{"formula": "non-crystalline InGaZnO₄", "case": "Zn atom (bonded to 4 O; to 3 O without the defect; 3.08 Å from the defect) at an O vacancy holding one H (charge -1; as H on metal; the missing O was bonded to 2 Ga and 1 Zn; nearest metals Ga at 1.9 Å, Zn at 2.1 Å, Ga at 2.7 Å, Ga at 3.1 Å and Zn at 3.4 Å)", "xc": "r2SCAN meta-GGA", "remark": "not checked against measurements; a learned potential made the glass; it may ionize in a larger cell; metals trap two of the electrons, and in HSE06 such forms are almost never as stable as charge +1; without the cell's charged background, about 0.2 eV higher per unit of positive charge; with the core hole its sign may differ", "ΔE_B(Zn 1s, initial state) with respect to the pristine-film Zn average [eV]": 0.35, "ΔE_B(Zn 1s, initial state) with respect to the same site in the defect-free cell [eV]": -0.45}